Calculated properties

Si-C bond oxidation by H2O2(aq) (low-k organosilicate, cluster model Si(OH)F2-CH3), 3 additional explicit water molecules, 1 M etchant, stepwise oxidation by r2SCAN-D4/SMD//B3LYP-D4 (remark: this method missed its lab check; in ωB97M-V/SMD it lies below a neighboring minimum, so is no barrier from that side) -> Gibbs energy of activation for TS1 measured from the separated reactants (Si-O formation and H transfer, 25 °C) 39.0 kJ mol⁻¹
SrTiO3 (perovskite, 8 f.u.) with Na-for-Sr substitution (×2) and O vacancy (×1), lowest-energy config. found, stress = 0, SG Pm, pseudocubic a ≤ b ≤ c, single domain, 0 K, const. strain by DFT-LDA (remark: the same calculation in r2SCAN+rVV10 missed its lab check; a very soft mode makes the permittivity uncertain along one axis; the cell is polar, so this may be a frozen ferroelectric's response; its symmetry isn't settled; omits the quantum motion that keeps real SrTiO3 non-polar) -> minimum eigenvalue of the total (electronic + ionic) dielectric tensor 151, principal static dielectric constant ε2 (ε1 ≤ ε2 ≤ ε3) 285, lower bound on the highest principal static permittivity 1800
gas-phase conversion of RuCl2(CO)3 to RuClI(CO)3 via protonolysis by HI with release of HCl by ωB97X-D3(BJ) -> ΔS‡ (298 K, 1 bar, singlet path, vs. separated reactants) -152.3 J/(mol K), zero-point energy of the singlet transition state relative to the separated reactants 1.4 kJ mol⁻¹
the intermediate in the aqueous cleavage of the Al-O bond of AlCl2(H2O)-OAl(OH)2(H2O) (a cluster model of Al2O3) by HF, 3 further explicit waters, etchant at 1 mol/L, a path on which the metal first binds the new group; at this point: with the bond whole and a new group other than water on the metal by B3LYP-D4/C-PCM -> internuclear distance of the scissile Al–O bond to the leaving group 1.921 angstrom, new Al–F bond length 1.757 angstrom, entering group–reaction centre–leaving group bond angle 89 deg
Si3N4 on the polar faces of Al0.25Ga0.75N, Ga atom (bonded to 3 N at 1.88 to 1.89 Å; 2.3 Å from the defect's centre; 1.1 Å into the Al0.25Ga0.75N from the interface at the metal face (0001) of Al0.25Ga0.75N) at an N vacancy (charge +3; 1.2 Å into the amorphous Si3N4 from the interface at the metal face (0001) of Al0.25Ga0.75N) in a stack by HSE06 ΔSCF (remark: atoms' shifts narrowly missed their lab check; one small model of the interface) -> Ga 2p core-level shift (CLS) referenced to the same atom in the defect-free cell 2.06 eV
columbium carbide (NbC) (Fm-3m), F_i migration, at the energy minimum F displaces one C atom and sits on its lattice site by RPBE + harmonic transition-state theory on rescaled r2SCAN geometries and vibrations (remark: not checked against measurements; one saddle of the network is mostly a move of host atoms, with an assumed prefactor; most of the impurity would be trapped at vacancies, so a measured diffusivity would be lower) -> log₁₀ D (D in m²/s) at 100 °C -37.3, log₁₀ D (D in m²/s) at 400 °C -24.4, log₁₀ D (D in m²/s) at 800 °C -18.4, Arrhenius activation energy Ea of diffusion at 400 °C 2.13 eV, base-10 logarithm of the Arrhenius prefactor for diffusion in m²/s at 400 °C -8.4
Σ35 (513)[11-2] symmetric tilt grain boundary in fcc Cu, uniaxial strain along the GB normal at 0 K with no lateral strain, 40-site bicrystal supercell, shortest dimension 4.4 Å, 12 Å between GBs, E_cut = 450 eV, zero strain at the clean bicrystal length, positive in tension by r²SCAN -> normal stress at 0% strain -0.2 GPa, normal stress at 3% strain 5.1 GPa, normal stress at 6% strain 9.4 GPa, normal stress at 9% strain 12.6 GPa, normal stress at 12% strain 14.8 GPa, normal stress at 15% strain 16.3 GPa
ruthenium monosilicide (RuSi) (Pm-3m), sheared along [001] on (110) with all other stress components relaxed to a constant 2 GPa hydrostatic tension, stress and strain in excess of their hydrostatic values by r²SCAN (remark: past the first instability in r2SCAN) -> strain normal to the shear plane at 14% shear strain 2.0 %, strain normal to the shear plane at 17.5% shear strain 3.2 %, strain normal to the shear plane at 21% shear strain 4.6 %, strain normal to the shear plane at 24.5% shear strain 6.0 %, strain normal to the shear plane at 28% shear strain 7.4 %, strain normal to the shear plane at 31.5% shear strain 8.7 %
SiIN(CH3)2/Ti5Si3(0001) with mixed Si/Ti termination by rev-vdW-DF2 (remark: the program warned about an electronic state) -> net atoms-in-molecules (AIM) charge of the adsorbate -0.87 e, work function change upon adsorption at one adsorbate per 1.44 nm² -0.21 eV, harmonic ν_max of the adsorbate 3037 cm⁻¹
titanium diboride (TiB2) (P6/mmm), Cr_i migration by optB86b-vdW on r2SCAN geometries (remark: not checked against measurements) -> migration barrier within the (001) plane 0.61 eV, Em (3D) 2.22 eV
the aqueous cleavage of the In-O bond of In(OH)2(H2O)-OIn(OH)2(H2O) (a cluster model of In2O3) by H2PO4⁻, 3 further explicit waters, etchant at 1 mol/L, a path on which the metal first binds the new group by r2SCAN-D4/SMD//B3LYP-D4 (remark: this method missed its lab check; the metal has fewer neighbors than in many solids, so may react far more easily than its film; the metal may hold too few waters; ωB97M-V's barriers on metals are below measured ones; forms with a further bridge, which can be much lower, were left out) -> log10 of the Eyring rate constant per bond (s⁻¹) at 25 °C and 1 M etchant 5.3
orthorhombic Hf0.5Zr0.5O2(100) film on an amorphous Al2O3 substrate, O vacancy (charge 0; at the interface; nearest its centre are Hf at 2.1 Å, Al at 2.2 Å and Zr at 2.2 Å) in a stack by PBEsol on HSE06 geometries (remark: atoms' shifts narrowly missed their lab check; one small model of the interface; the alloy is an ordered stand-in) -> defect-induced initial-state Hf 4f core-level shift for one atom 2.1 Å from the defect center -0.23 eV, defect-induced initial-state Al 2p core-level shift for one atom 2.2 Å from the defect center -0.01 eV, defect-induced initial-state Zr 3d core-level shift for one atom 2.2 Å from the defect center -0.34 eV, defect-induced initial-state Al 2p core-level shift for one atom 2.3 Å from the defect center 0.10 eV, defect-induced initial-state O 1s core-level shift for one atom 2.4 Å from the defect center 0.19 eV, defect-induced initial-state O 1s core-level shift for one atom 2.5 Å from the defect center 0.15 eV
GaN capped with SiO2 on its polar surfaces, N atom (bonded to 1 Ge at 1.78 Å and 3 Ga at 2.04 to 2.06 Å; bonded to the added Ge; 1.3 Å into the GaN from the interface at the Ga face (0001) of GaN) at a Ga dangling bond (backed by three N) with Ge in place of the Ga (charge +2; 1.2 Å into the GaN from the interface at the Ga face (0001) of GaN) in a stack by PBEsol ΔSCF on HSE06 geometries (remark: atoms' shifts narrowly missed their lab check; one small model of the interface; a final state kept from drawing electrons into an empty level) -> N 1s core-level shift (CLS) referenced to the same atom in the defect-free cell 1.85 eV, initial-state term of ΔEB(N 1s) relative to the same atom in the defect-free model 2.01 eV, ΔEB^final(N 1s), screening term only, vs. the same atom without the defect -0.16 eV
S vacancy with added F near the interface of h-BN on monolayer MoS2, d = 1.5 Å from interface 1 into ML MoS2 by TASK (remark: one site in one model; one charge is only metastable; includes a wider rearrangement of the stack; the same calculation in HSE06 missed its lab check) -> defect level (0/-1) above the valence band edge of monolayer MoS2 1.92 eV
bare wurtzite ZnO(10-10), ordered monolayer of the phosphonic acid C2H7O3P (R-PO(OH)2 → RPO3H* + H*, R = ethyl, H* on a surface anion), 2.39 molecules per nm², 2 per cell by optB88-vdW on rev-vdW-DF2 geometries (remark: this kind of calculation missed its lab check; such changes were mostly too negative; protons moved, so the layer isn't quite the equation's product) -> coating-induced vacuum level shift without band bending -0.18 eV
cassiterite (SnO$_2$), Re substitutional on Sn, net spin 1 μB at charge +2 and 2 μB at charge +1 by r²SCAN (remark: such barriers missed their lab check, and real ones can be far lower) -> classical electron trapping barrier from configuration-coordinate potential energy curves, defect charge +2 before capture 0.00 eV, Marcus-theory energy barrier to electron capture, initial charge +2 0.00 eV, classical barrier to hole trapping by the defect in charge state +1, from configuration-coordinate curves 0.06 eV, Marcus barrier for valence-band hole capture by the +1 charge state 0.06 eV